First-principles data

[DFT (PBEsol)] TiGeO4 (Pmmm, No. 47): calculated smallest direct gap = 1.246 eV
[DFT (PBE)] TiSiO4 (R3m, No. 160) (remark: doubtful): electron effective mass = 3.45 m_e
[DFT (PBE)] Ni2PBr (P-6m2, No. 187): density of states within about 0.2 eV of the Fermi level = 0.925 states/eV per atom, mean Fermi velocity = 2.569 10⁵ m/s
[DFT (PBE)] K2PtC2 (P-3m1, No. 164), -2% isotropic strain within the (0001) plane (remark: doubtful): hole mass (harmonic mean over directions) = 0.523 m_e